Simulation summary

formula  symmetry  system  measured  functional  remark  result
BaSr3Zr4O12  Im-3m  -  -  SevenNet-0+D3(BJ) (machine-learned potential)  -  formation energy -3.3 eV per atom
Ga3AlN3P  Cm  (010) surface, 6.7 Å film  -  rev-vdW-DF2  doubtful: it includes the strain energy of another functional's geometry  surface energy 1.0 J/m²
SiGe3O8  P3  -  -  DFT (PBE)  -  electron effective mass 0.52 electron masses
zirconium diphosphide  Pnma  (010) face, 5.2 Å film  -  MACE-MPA-0 (machine-learned potential)  -  surface energy 1.3 J/m²
Ge4NF4Cl  Cm  2D sheet, 2 layers  -  rVV10  -  electron effective mass 3.88 electron masses
InGaAlAs3  Imm2  (100) face, 4.1 Å film  -  DFT (PBE)  -  electron affinity 3.5 eV
Au2AgSn  P-6m2  (11-20) face, 8.3 Å film  -  PET-OMAD-S (machine-learned potential)  -  surface energy 0.6 J/m²
BiSbTe3  P2/m  2D sheet, 3 layers  -  hybrid DFT (HSE06)  -  electron affinity 4.3 eV
Bi2Sb2S3TeSe2  Pm  -  -  rev-vdW-DF2  -  energy of mixing from Bi2Sb2S3Te3 and Bi2Sb2S3Se3 in the R3m structure 3.357 meV/atom
4H-Au  P63/mmc  (0001) surface, 4.8 Å film  Au (fcc, Fm-3m): mean surface energy = 1.4 J/m² (solid surface tension)  DFT (PBE)  -  surface energy 0.7 J/m²
Nb2W2S3Se5  P3m1  Cl substituting for Se (site 3 of 5), 20% Cl  -  PBE+D3(BJ)  -  density of states within about 0.4 eV of the Fermi level 0.224 states/eV per atom
Cs2AlGaS4  C2  -  -  DFT (r2SCAN)  -  theoretical band gap 3.8 eV